First-principles data

HSE06 hybrid DFT predicts that the (C_O + Mg_Hf) complex in monoclinic hafnium dioxide (P2₁/c) (charge 0, spin 1, on the O site with 3 Hf at a mean 2.08 Å, about C1 symmetry, nucleus: Hf with 6 O at 2.03 to 2.28 Å and 1 C at 2.47 Å, 2.47 Å from the atom with the most spin) (remark: the ground state is unsure; the isotropic part lacks core polarization) has a principal ¹⁷⁷Hf hyperfine value (smallest in size) of 44.4 MHz, a principal ¹⁷⁷Hf hyperfine value (middle in size) of 44.6 MHz and a principal ¹⁷⁷Hf hyperfine value (largest in size) of 58.8 MHz.

HSE06 hybrid DFT predicts that the (Hf_Y + N_O) complex in cubic yttrium(III) oxide (charge -1, spin 1/2, on the Y site with 6 O at a mean 2.28 Å, about C1 symmetry, nucleus: Hf with 1 N at 2.03 Å and 5 O at 2.09 to 2.35 Å, part of the defect, 3.58 Å from the atom with the most spin) (remark: hardly checked against measurements for such a metal; the isotropic part lacks core polarization) has a principal ¹⁷⁷Hf hyperfine value (smallest in size) of 10.3 MHz, a principal ¹⁷⁷Hf hyperfine value (middle in size) of 10.6 MHz and a principal ¹⁷⁷Hf hyperfine value (largest in size) of 10.8 MHz.

HSE06 hybrid DFT gives the (B_Si + Ti_Hf) complex in hafnon (hafnium orthosilicate) (charge 0, spin 1/2, about Cs symmetry, nucleus: Hf with 8 O at 2.09 to 2.31 Å, 2.31 Å from the atom with the most spin) (remark: hardly checked against measurements for such a metal; a lower, rearranged state exists; the isotropic part lacks core polarization) a principal ¹⁷⁷Hf hyperfine value (smallest in size) of -13.4 MHz, a principal ¹⁷⁷Hf hyperfine value (middle in size) of -13.8 MHz and a principal ¹⁷⁷Hf hyperfine value (largest in size) of -15.3 MHz.